Computed values

| Crystal | Symmetry | Functional | Remark | Result | measured |
|---|---|---|---|---|---|
| C$_{8}$H$_{26}$O$_{4}$Pt$_{2}$ | P$\bar{1}$ | r2SCAN+rVV10 | - | n(O 2p) per atom summed over filled states 4.8; occupied O 2p band center relative to the valence band maximum -3.98 eV | - |
| CsPdHCl$_{6}$ | P$\bar{1}$ | r2SCAN+rVV10 | - | n(Cl 3p) per atom summed over filled states 5.4; occupied Cl 3p band center relative to the valence band maximum -1.80 eV | - |
| Na$_{2}$CaIrO$_{4}$ | P2/m | r²SCAN | - | V/N 12 Å³ per atom | - |
| KFeBP2O8(OH) | P2_1/c | r2SCAN+U | - | bulk modulus B$_{0}$ 41 GPa | - |
| Ga$_{5}$P$_{3}$Se$_{3}$ | Pmm2 | r2SCAN with spin–orbit coupling | - | VB spin splitting 2 meV; spin-orbit-induced spin splitting in the conduction band 0.00 meV; spin-splitting coefficient α$_{CB}$ 0.14 eV Å | - |
| ZrMn4P2 | P42/mnm | r²SCAN | - | nearest-neighbour Mn–P distance 2.31 angstrom; nearest-neighbour Zr–P distance 2.80 angstrom | - |
| Tl2WBr6 | I4/m | r2SCAN+U+rVV10 shifted to the HSE06 gap | - | computed absorption onset relative to the band gap 0.76 eV; energy at which direct absorption first reaches 10 per micrometre 2.11 eV; α at 589 nm (direct transitions only) 9.9 per μm; ideal solar conversion efficiency of a 0.5 micron thick PV cell without phonon-assisted absorption 15.6 % | - |
| Nd2RhSi3 | P6/mmm | r²SCAN | - | n(Nd 5d) per atom summed over filled states 2.2; occupied Nd 5d band centre relative to E$_{F}$ -2.42 eV; n(Rh 4d) per atom summed over filled states 8.4; occupied Rh 4d band centre relative to E$_{F}$ -2.56 eV; n(Si 3p) per atom summed over filled states 2.9; occupied Si 3p band centre relative to E$_{F}$ -3.15 eV | - |
| Zr$_{6}$Rh$_{7}$Al$_{16}$ | Fm$\bar{3}$m | r²SCAN | - | on-site magnetic moment m_Zr 0.17 μ_B | - |
| Cu$_{8}$As | I4/mmm | r²SCAN | - | Cu 3d PDOS at E$_{F}$ (states/eV/Cu atom) 0.11; As 4s PDOS at E$_{F}$ (states/eV/As atom) 0.050; As 4p PDOS at E$_{F}$ (states/eV/As atom) 0.56 | - |
| ordered Hf$_{0.5}$Zr$_{0.5}$Mn$_{2}$ | R3m | r²SCAN | - | bulk modulus B$_{0}$ 71 GPa | - |
| Sc$_{3}$PtAu$_{2}$In$_{3}$ | P$\bar{6}$2m | r²SCAN | metallic, and in good metals electrons carry most of the heat | K/μ 2.34; longitudinal elastic wave velocity (v$_{l}$) 4.15 km/s; transverse sound velocity 2.17 km/s; Debye-averaged speed of sound 2.42 km/s; Debye characteristic temperature 266 K; glass limit of κ$_{lat}$ 0.64 W m⁻¹ K⁻¹ | - |
| K$_{4}$MgPu$_{3}$O$_{12}$ | Im$\bar{3}$m | r²SCAN | - | V/N 15 Å³ per atom | - |
| YPd$_{5}$Ga$_{2}$ | I4/mmm | r²SCAN | - | real relative permittivity (n² − k²) at 633 nm 5.0; imaginary part of the dielectric function at 633 nm 18 | - |
| NaMgScF$_{6}$ | P$\bar{3}$1c | r²SCAN | - | Bader partial charge averaged over Na sites 0.92 e; Bader partial charge averaged over Mg sites 1.79 e; Bader partial charge averaged over Sc sites 2.24 e; Bader partial charge averaged over F sites -0.82 e | - |
| Pt$_{5}$SiAs | P4/mmm | r²SCAN | - | electric field gradient V$_{zz}$ at Si 0.29 ×10²¹ V/m²; quadrupole asymmetry parameter for silicon 0.00; electric field gradient V$_{zz}$ at As 6.35 ×10²¹ V/m²; quadrupole asymmetry parameter for arsenic 0.00; As quadrupolar coupling magnitude 47.7 MHz; highest-frequency As NQR line 23.9 MHz | - |
| TiSeO3F2 | P21/c | r2SCAN+rVV10 | - | n-type DOS effective mass 17 m_e; electron effective density of states (Nc) at 300 K 1.8e+21 cm^-3; energy distance from the lowest conduction band to the next 0.00 eV; hole mass 3.7 m_e; valence-band density-of-states effective mass 4.4 m_e; effective density of states for holes at T = 300 K 2.3e+20 cm^-3 | - |
| Tl$_{5}$Ag$_{3}$(P$_{2}$S$_{6}$)$_{2}$ | C2/c | r2SCAN+rVV10 | - | Bader partial charge averaged over Tl sites 0.66 e; Bader partial charge averaged over Ag sites 0.40 e; Bader partial charge averaged over P sites 1.32 e; Bader partial charge averaged over S sites -0.82 e | - |
| Sm3Ir2Si2 | Cmcm | r²SCAN | - | mean Bader atomic volume of samarium 18.9 Å³; mean Bader atomic volume of iridium 27.5 Å³; mean Bader atomic volume of silicon 16.8 Å³ | - |
| PrPt5 | P6/mmm | r²SCAN | - | Bader partial charge averaged over Pr sites 1.86 e; Bader partial charge averaged over Pt sites -0.37 e | - |
| Ca$_{2}$WO$_{5}$ | Pnma | HSE06 | - | computed bandgap 4.2 eV | - |
| ordered CuIn$_{0.5}$Al$_{0.5}$Se$_{0.5}$S$_{1.5}$ | P1 | r²SCAN | - | hole effective mass m$_{h}$* at 43° from the b* axis 0.53 m_e; effective hole mass along a direction 36 degrees from the crystallographic b axis 1.8 m_e; m$_{h}$* (30° from a*) 3.4 m_e | - |
| V$_{2}$W$_{2}$Mo$_{5}$ | P$\bar{1}$ | r²SCAN | - | n(V 3d) per atom summed over filled states 3.9; occupied V 3d band centre relative to E$_{F}$ -1.65 eV; n(W 5d) per atom summed over filled states 4.9; occupied W 5d band centre relative to E$_{F}$ -2.90 eV; n(Mo 4d) per atom summed over filled states 5.2; occupied Mo 4d band centre relative to E$_{F}$ -2.73 eV | - |
| Au$_{7}$Al | Fm$\bar{3}$m | r²SCAN | - | E$_{f}$ -0.1 eV atom⁻¹ | - |
| Ni2AlSi | P63/mmc | r²SCAN | metallic, and in good metals electrons carry most of the heat | Wiedemann–Franz electronic thermal conductivity at 300 K 130 W m⁻¹ K⁻¹; K/μ 1.88; longitudinal elastic wave velocity (v$_{l}$) 7.22 km/s; transverse sound velocity 4.03 km/s; Debye-averaged speed of sound 4.49 km/s; Debye characteristic temperature 584 K; glass limit of κ$_{lat}$ 1.6 W m⁻¹ K⁻¹ | - |
| Ba$_{2}$AgAu$_{3}$Ga$_{4}$ | P$\bar{4}$m2 | r²SCAN | - | hyperbolic bandwidth 0.00 eV; average interband ε₂ between 800 and 2500 nm 36 | - |
| magnesium metasilicate (MgSiO$_{3}$) | Pbcn | GW (G₀W₀@r2SCAN) | - | computed bandgap 8.3 eV | MgSiO3 (enstatite, Pbca): band gap 8.8 eV (300 K, normal-incidence specular reflectance) |
| Cu3Fe4CmO12 | Im-3 | r2SCAN+U | - | nearest-neighbour Cu–O distance 1.86 angstrom; nearest-neighbour Fe–O distance 2.00 angstrom; minimum Cm–O interatomic distance 2.61 angstrom | - |
| In4Te3Se | Pmn21 | r2SCAN+rVV10 | - | mean Bader atomic volume of indium 28.5 Å³; mean Bader atomic volume of tellurium 46.0 Å³; mean Bader atomic volume of selenium 36.5 Å³ | - |
| TlAg$_{2}$RhF$_{6}$ | R$\bar{3}$ | r2SCAN shifted to the HSE06 gap | - | RI (long-wavelength limit) 1.84; high-frequency dielectric constant ε$_{∞}$ 3.38; refractive index at a wavelength of 589 nm 1.88; long-wavelength refractive-index anisotropy 0.022; birefringence (λ = 589 nm) 0.026; Abbe's number 25 | - |
| NbPd$_{3}$Pt$_{4}$ | I4/mmm | r²SCAN | - | DOS at E$_{F}$ with SOC 0.72 per eV per atom | - |
| Pt$_{3}$AlSi$_{5}$ | C2/c | r²SCAN | - | elastic modulus c$_{44}$ 66.5 GPa; elastic modulus c$_{55}$ 39.5 GPa; elastic modulus c$_{66}$ 65.1 GPa; elastic modulus c$_{15}$ 21.1 GPa; elastic modulus c$_{25}$ 0.0 GPa; elastic modulus c$_{35}$ -21.4 GPa | - |